1. aminated m-HfO2(001) (3.8 μ-NH2 and 3.8 μ-OH per nm²), reaction HfCl4 → HfCl3* + Cl*, cell footprint 1.06 nm²: optB88-vdW//r²SCAN+rVV10 (remark: not checked against measurements; the slab has a lower form) energy change of reaction from isolated reactants to adsorbed products -1.59 eV